Calculated properties

Q: What does rev-vdW-DF2 give for CH3CHCHCH2 adsorbed on Ir(100)?
A: The shortest C–Ir bond length between adsorbate and surface is 2.13 Å and the maximum C–C bond distance in the adsorbate is 1.51 Å.